r²SCAN molecular dynamics run on rearranged form of amorphous InGaZnO4 with OH, then modified (added HCl: 3.4 per nm²), recoil ejection of ZnCl from the surface, kick along the outward normal to the group ZnCl as a whole, which has 2 Zn-O bonds to the surface and whose Zn lies 1.08 Å below the highest atom, 1.16 nm² cell at 0 K (remark: not checked against measurements; a learned potential made the glass) finished: estimated kinetic energy of outward center-of-mass motion of escaped ZnCl(OH) for a recoil of 5.585 eV = 0.56 eV, estimated kinetic energy of outward center-of-mass motion of escaped ZnCl(OH) for a recoil of 8.916 eV = 3.57 eV